First-principles data

| Formula | Symmetry | System | Theory | Remark | Result |
|---|---|---|---|---|---|
| low-density a-InGaZnO$_{4}$ (ρ = 5.24 g/cm³) | - | O atom (bonded to 2 In and 1 Ga; 3.46 Å from the defect) at an O vacancy (charge 0; the missing O was bonded to 2 In and 1 Zn; nearest metals In at 1.8 Å, Zn at 2.1 Å, In at 2.5 Å, Ga at 3.1 Å and Ga at 3.6 Å) | HSE06 on r2SCAN geometries | such values missed their lab check; a learned potential made the glass | quadrupole coupling C_Q of ¹⁷O 5.28 MHz |
| uncovered (111) face of CoSi$_{2}$ with a terminal silicon–cobalt–silicon trilayer | - | surface Co atom (bonded to 7 Si, and to C of the adsorbate; 0.4 Å below the adsorbate-free surface's top heavy atom) beside reacted acetic acid (split into C2H3O (on Co and Si) and OH (on Si)), surface coverage 0.91 nm⁻² | r2SCAN ΔSCF on r2SCAN+rVV10 geometries | its lab check passed, but had no case like this; other products may be lower | core-level Co 2p3/2 binding-energy shift (relative to the substrate's own line) 0.40 eV; initial-state part of the Co 2p3/2 shift (relative to the substrate's own line) 0.45 eV; final-state (screening) part of the Co 2p3/2 shift (relative to the substrate's own line) -0.05 eV |
| gas-phase dissociative ionization e⁻ + ZrCl3(dmp) → ZrCl2(dmp) + Cl⁺ + 2 e⁻ | - | dmp: 3-dimethylaminopropyl | r2SCAN-D4//ωB97X-D3(BJ) | not checked against measurements | thermochemical threshold energy at 0 K 17.97 eV |
| SiH$_{2}$N(CH$_{3}$)$_{2}$ on the Si-terminated (111) surface of C54-phase TiSi$_{2}$ | - | - | rev-vdW-DF2 | - | net Bader charge on the adsorbate -0.44 e; work function change on adsorption (one adsorbate per 1.36 nm²) -0.54 eV; highest harmonic wavenumber of the adsorbate 3021 cm-1 |
| restructured bare (010) surface of β-Ga$_{2}$O$_{3}$ following adsorption of 7.3 molecules of HF per square nanometer | - | 1.37 nm² surface cell | r2SCAN+rVV10 | a rebuilt layer, which a real surface needn't reach | mean Bader charge before the modification (surface O bonded to 1 H of the added atoms) -1.27 e; mean Bader charge after the modification (surface O bonded to 1 H of the added atoms) -1.29 e; mean length of the intact back bonds to Ga before the modification (surface O bonded to 1 H of the added atoms) 1.917 Å; mean length of the intact back bonds to Ga after the modification (surface O bonded to 1 H of the added atoms) 1.944 Å |
| Si2N2O | Cmc21 | Ti on Si's site, in its lowest form at each charge | r²SCAN | the supercell may bias an open shell's anisotropy; not checked against measurements | lowest principal value of the elastic dipole (positive if it expands the crystal) (charge -1, Fermi level at the valence band top) 6.4 eV; middle principal value of the elastic dipole (positive if it expands the crystal) (charge -1, Fermi level at the valence band top) 13.0 eV; highest principal value of the elastic dipole (positive if it expands the crystal) (charge -1, Fermi level at the valence band top) 16.6 eV |
| reaction Ni(CH2CHCH)(Cp)* → Ni(Cp)* + CH2CHCH* on Al/Ni-terminated NiAl(110) | - | - | harmonic transition-state theory on r2SCAN+rVV10//rev-vdW-DF2 | the same calculation in rev-vdW-DF2 missed its lab check on barriers | log10 of the forward rate constant in s⁻¹ (200 °C) 11.4; log10 of the forward rate constant in s⁻¹ (300 °C) 11.7; log10 of the forward rate constant in s⁻¹ (400 °C) 11.8; log10 of the backward rate constant in s⁻¹ (300 °C, per site at unit coverages) 9.1 |
| zinc-blende InP | F-43m | Fe on In's site | HSE06 | this method missed its lab check on levels | zero phonon line (electron capture at charge 0) 0.84 eV; relaxation energy (electron capture at charge 0) 0.15 eV; mean phonon energy (electron capture at charge 0) 32 meV; lower bound on the Huang Rhys factor (electron capture at charge 0) 4.7; classical barrier to nonradiative capture (electron capture at charge 0) 0.77 eV; emission peak if radiative (electron capture at charge 0) 0.68 eV |
| the reaction NH3* + Cl* → NH2* + HCl* on W(110) | - | - | r2SCAN+rVV10//rev-vdW-DF2 | the same calculation in rev-vdW-DF2 missed its lab check; only an estimate, as no saddle converged | activation barrier from the separately adsorbed reactants 1.92 eV |
| hafnium zirconate | #7 | vacancy-F pair (V$_{O}$–F$_{O}$), orthorhombic (polar), alternately stacked (001) planes of Hf and Zr, defect charge -3, first site: O–Hf 2.04–2.13 Å (×2) and O–Zr 2.17 Å (×1), second site: O–Zr 2.04–2.16 Å (×2) and O–Hf 2.13 Å (×1) | r²SCAN | - | Bader charge of Zr (one atom 1.1 Å from the defect's centre) 1.37 e; Bader charge of O (one atom 2.1 Å from the defect's centre) -1.36 e; Bader charge of O (one atom 2.3 Å from the defect's centre) -1.33 e; Bader charge of Hf (one atom 2.4 Å from the defect's centre) 2.05 e; Bader charge of Zr (one atom 2.8 Å from the defect's centre) 2.10 e; Bader charge of Zr (one atom 2.9 Å from the defect's centre) 2.65 e |
| methylated amorphous SiO$_{2}$ as a model for SiOCH, with 2.8 Si–CH$_{3}$ nm⁻² and 1.4 OH nm⁻² | - | reaction phenol → OPh* + H* (by O-H scission, opening one of the surface's Si-O bonds), 1.45 nm² supercell | optB88-vdW//r2SCAN+rVV10 | r2SCAN+rVV10 missed its lab check on barriers; one patch of a glass that a learned potential made; the slab may have a lower form | activation barrier (from the adsorbed state) 1.27 eV; transition-state energy (relative to the separated reactants) 0.25 eV |
| an adlayer of Me-amd on Ni/Si-terminated NiSi(111) | - | 1.16 nm² cell, Me-amd: N,N'-dimethylacetamidinate | rev-vdW-DF2 | not checked against measurements; a forced packing, past saturation | mean formation energy per adsorbate (4.3 per nm², against CH4(g), NH3(g) and H2(g)) 3.68 eV; mean formation energy per adsorbate (5.2 per nm², against CH4(g), NH3(g) and H2(g)) 4.39 eV |
| amorphous oxide of In and Ga in the atomic ratio 3:1 | - | O atom (bonded to 3 In at 2.04 to 2.11 Å), non-defective cell, melt-quench realization 3 | r²SCAN | such values missed their lab check; a learned potential made the glass | quadrupole coupling C_Q of ¹⁷O 5.74 MHz; field-gradient asymmetry η 0.20 |
| ferroelectric t-PbTiO$_{3}$(001) (P4mm) between (001)-oriented silver plates with no voltage across them | - | 17 cation planes thick, ending in TiO2, fcc Ag strained to fit the film, abrupt single-domain model, planes counted from the interface that the polarization points away from | r2SCAN+rVV10 | not checked against measurements; the electrode is strained by up to 5.0% | out-of-plane polar cation-anion offset in cation plane 13 0.20 Å; out-of-plane polar cation-anion offset in cation plane 14 0.25 Å; out-of-plane polar cation-anion offset in cation plane 15 0.12 Å; out-of-plane polar cation-anion offset in cation plane 16 0.22 Å; out-of-plane polar cation-anion offset in cation plane 17 -0.02 Å |
| neutral Sr atom interacting with a neutral Sn atom in vacuum | - | spin-polarized (unrestricted), lowest state found | scalar-relativistic r2SCAN | - | expectation value of S² (0.3 Å apart) 6.05; expectation value of S² (0.35 Å apart) 6.03; expectation value of S² (0.4 Å apart) 2.01; expectation value of S² (0.45 Å apart) 6.02; expectation value of S² (0.5 Å apart) 6.01; expectation value of S² (0.6 Å apart) 6.01 |
| HfTe3 | P21/m | r2SCAN structure, axes b < a < c | LAK + Boltzmann transport with a constant mean free path | the same calculation in r2SCAN missed its lab check; without dispersion, so weakly bound layers or chains may lie too far apart; so anisotropic that a polycrystal's value can lie far from the mean; numerically unsure, as it hardly conducts in one direction | apparent carrier density from the size of the mean Hall coefficient at 295 K 0.341 ×10²² cm⁻³ |
| zinc-blende ZnS(110), with one H2S for each top Zn, a third of them split into SH and H | - | O atom (in ClMoO2; bonded to Mo; accepting an H bond from S; one of 2 alike) of the adsorbed product of the step S-H* + MoO2Cl2 → S-MoO2Cl* + HCl, surface coverage 0.82 nm⁻² | r2SCAN ΔSCF on r2SCAN+rVV10 geometries | its lab check passed, but had no case like this; the surface is metastable, as it has a lower form; the product may have lower forms; less sure, as electrons probably drifted into a level that the hole pulls down | core-level O 1s binding energy (from the vacuum level of the adsorbate-free surface, calibrated to one measured line) 535.56 eV |
| Si0.5Ge0.5(100)-(2×1), with one H on each dimer atom, after replacing 6.5 H per nm² by F | - | 1.23 nm² cell | r2SCAN+rVV10 | a rebuilt layer, which a real surface needn't reach; from a provisional projection; one random arrangement of the alloy | mean F-Si ICOHP (added F bonded to 1 Si) -8.39 eV; mean F-Si bond order ICOBI (added F bonded to 1 Si) 0.67 |
| pristine monoclinic ZrO$_{2}$(-111) | - | Cl atom (bonded to 2 Zr of the surface) of reacted SiH2Cl2 (split into ClH2Si (on O and Zr) and Cl (on Zr)), surface coverage 0.75 nm⁻² | HSE06 ΔSCF on r2SCAN+rVV10 geometries | not checked against measurements; other products may be lower | core-level Cl 2p3/2 binding-energy shift (relative to Cl bonded to Si in gaseous SiH2Cl2) -3.11 eV |
| Pd$_{2}$Zn | #62 | - | rev-vdW-DF2 | - | highest phonon frequency, without LO-TO splitting 235 cm-1; zero-point energy 0.027 eV/atom; vibrational entropy at 298 K per mole of formula units 109.7 J/(mol K) |
| Si(001)-(2×1) with all other surface sites capped by H | - | reaction Cl* + H* → HCl(g) (recombinative desorption) with one atom from each of two neighbouring top atoms that aren't dimerised (SiH-Cl and GeH-H), 2.36 nm² surface cell | transition-state theory on ωB97M-V//r2SCAN+rVV10 with a CCSD(T) cluster correction | r2SCAN+rVV10 missed its lab check on barriers; a lower path may exist | log10 of the rate constant of crossing the barrier in s⁻¹ (400 °C) -3.5; log10 of the rate constant of crossing the barrier in s⁻¹ (600 °C) 0.3; log10 of the rate constant of crossing the barrier in s⁻¹ (800 °C) 2.7; log10 of the rate constant of crossing the barrier in s⁻¹ (1000 °C) 4.3 |
| gas-phase reaction Ru(tfac)3 → Ru(tfac)2 + tfac | - | tfac: trifluoroacetylacetonato | PBE0-D3(BJ) | not checked against measurements | bond dissociation enthalpy at 298 K 315.8 kJ/mol; reaction entropy at 298 K and 1 bar 228 J/(mol K) |
| w-aluminium nitride | - | B-on-Al substitution (B$_{Al}$), spin state with total moment 1 μB for defect charge +1 and 0 μB for defect charge 0 | r²SCAN | this method missed its lab check | transition level above valence band (+1/0) 0.07 eV; transition level below conduction band (+1/0) 4.83 eV |
| SiClI$_{2}$ adsorbed on the Si-terminated (112) surface of tetragonal MoSi$_{2}$ | - | - | rev-vdW-DF2 | - | shortest bond from adsorbate Si to surface Mo 2.47 Å; shortest bond from adsorbate Si to surface Si 2.79 Å; shortest bond from adsorbate I to surface Si 2.78 Å; Cl-Si bond length within the adsorbate 2.10 Å; longest Si-I bond length within the adsorbate 2.70 Å |
| α-trisilicon tetranitride | - | B-on-N substitution (B$_{N}$), site 2a, first coordination shell 3 × Si, average site–Si distance 1.73 Å | r2SCAN with HSE06 band edges | - | lowest stable charge -2 e |
| interstitial H in a non-crystalline In-Ga-Zn mixed oxide (In:Ga:Zn = 4:2:3 by moles of metal) | - | 168-atom cell, configuration 1 | HSE06 + transition-state theory with r2SCAN prefactors | a learned potential made the glass; the activation energy is too high, to judge by measurements; the highest saddle's energy is only estimated | log10 of the defect's diffusivity in cm²/s (charge +1, at 100 °C) -21.3; log10 of the defect's diffusivity in cm²/s (charge +1, at 200 °C) -16.8; log10 of the defect's diffusivity in cm²/s (charge +1, at 300 °C) -13.9; log10 of the defect's diffusivity in cm²/s (charge +1, at 400 °C) -11.9 |
| amorphous solid ZrSi$_{2}$ | - | liquid-quenched | PBEsol | a learned potential made the glass | typical distance from Zr to the nearest Zr 3.22 Å; typical distance from Zr to the nearest Si 2.67 Å; typical distance from Si to the nearest Si 2.42 Å |
| thermal ALD of Ir on Ir(111) from Ir(C2H4)2Cp, then H2 | - | doses: 10 Pa for 2 s then 100 Pa for 10 s, with 5 s purges | a mean-field microkinetic model on optB88-vdW//rev-vdW-DF2 (worse than guessing on published processes) | this model missed its lab check; the model has no sink for the precursor's carbon, so any that stays limits growth; no growth of Ir, with solid C favoured; that may be false, as this functional puts deposition too far uphill; not yet steady | net Ir growth per cycle (200 °C) 0.041 atoms/nm² |
| bare Cu(111) surface | - | inhibitor layer of 1-octanethiol (bound by OctSH → C8H17S* + ½ H2), 1.48 nm² supercell | optB88-vdW//r2SCAN+rVV10 | r2SCAN+rVV10 missed its lab check on layers' densities and losses | saturation coverage (until sites run out or further molecules gain over 1.4 eV less than the first) 6.1 molecules per nm² |
| formation of [Cr(C$_{3}$H$_{4}$N$_{2}$)(OH)(H$_{2}$O)$_{4}$]²⁺ from [Cr(H$_{2}$O)$_{6}$]³⁺ and C$_{3}$H$_{3}$N$_{2}$⁻ in aqueous solution with release of H$_{2}$O | - | ligand, in any protonation state: imidazole | r2SCAN-D4/SMD//B3LYP-D4 with no outer waters | the same calculation in ωB97M-V/SMD missed its lab check; the method's mean absolute error on like measurements is 8.8 log units | log10 of the binding constant at 25 °C 29.1 |
| amorphous In-Ga oxide (In:Ga = 1:1) | - | O atom (bonded to 2 In and 1 Ga at 1.83 to 2.15 Å), defect-free, quenched sample 3 | HSE06 on r2SCAN geometries | such values missed their lab check; a learned potential made the glass | quadrupole coupling C_Q of ¹⁷O 4.98 MHz |
| the gas-phase dissociative ionization e⁻ + GeFBr2 → GeBr2 + F⁺ + 2 e⁻ | - | - | r2SCAN-D4//ωB97X-D3(BJ) | not checked against measurements | thermochemical threshold energy at 0 K 20.96 eV |